Calculated properties

- hexagonal Y2O3(0001) in P-3m1, no. 164, thickness t = 11.8 Å: GGA-PBEsol electron affinity 2.21 eV; vs lab value: Y2O3 (Ia-3): electron affinity 1.84 eV
- rhombohedral GaAl4As3Sb2(11-20) in R3m, no. 160, thickness t = 8.3 Å: HSE electron affinity 3.92 eV
- H2Cd2O2BrCl in P3m1, (11-20) surface, 5.5 Å film: HSE electron affinity 3.70 eV
- monoclinic InTeI in P21/c, no. 14, 2D sheet, N = 2 layers: r²SCAN+D4 electron affinity 4.15 eV
- PbTe, slab cut parallel to the (001) plane, slab thickness of about 10 Å: LDA electron affinity 4.05 eV
- tetragonal NaZnP(100) in P4/nmm, no. 129, thickness t = 10.0 Å: GGA-PBEsol electron affinity 3.22 eV
- rutile TiO2(110) in P42/mnm, no. 136, thickness t = 9.6 Å: LDA electron affinity 6.26 eV; vs lab value: TiO2 (rutile, P42/mnm): electron affinity 3.9 eV (approximate)
- InGaSe2 in P63mc, sheet, 2 layers: HSE06@PBE (remark: doubtful) electron affinity 4.43 eV